crystal & space group & case & theory & surface energy σ [J m⁻²] \\
\hline
Li3Ag2 & P4/mmm & (110) surface, 8.9 Å film & PET-OMAD-S (machine-learned potential) & 0.6 \\